DFT results

The carbon–aluminum complex (C_Si–Al_Si) in beta-silicon nitride (overall spin moment 2 μB when the defect charge is +1, 1 μB when it is 0) was studied in HSE06 (remark: the same atoms are lower as another defect; such energies were too low in their lab check), where its vertical emission energy if radiative (electron capture at charge +1) equals 4.70 eV and its vertical photoionization energy (hole release from charge +1) equals 1.07 eV.

Within HSE06 ΔSCF on r2SCAN+rVV10 geometries, an F atom (in F5W; bonded to W; F-W 1.83 Å; one of 3 alike) of the adsorbed product of the step WF6 → WF5* + F* on bare GaN(10-10) (coverage 1.01 per nm²) (remark: its lab check passed, but had no case like this; the product may have lower forms; less sure, as electrons probably drifted into a level that the hole pulls down) is found to have a core-level F 1s binding energy (from the vacuum level of the adsorbate-free surface, calibrated to one measured line) of 690.50 eV.

Hf-doped wurtzite Al0.75Sc0.25N with Hf on 6.25% of cation sites and charge-compensating vacancies on 2.08% of cation sites ((0001) epitaxial film, biaxial strain of +2%, alloy modelled by one Al32Sc12Hf3N48 SQS, spatially uniform P reversal passing through hexagonal BN-like layers) was studied in r2SCAN+rVV10 (remark: not checked against measurements), where its switching barrier equals 99.1 meV per formula unit, its energy of the reversed state relative to the start, with the dopants left in place equals 8.1 meV per formula unit and its spontaneous polarization (half the charge switched along c) equals 86.8 μC/cm².

Within optB86b-vdW on r2SCAN geometries, Fe_i migration in tungsten mononitride (Pm-3m, no. 221) (remark: not checked against measurements; a lower path may be missing) is found to have a migration barrier (in all three dimensions) of 6.61 eV and a solution energy at the highest saddle (against bulk Fe) of 7.00 eV.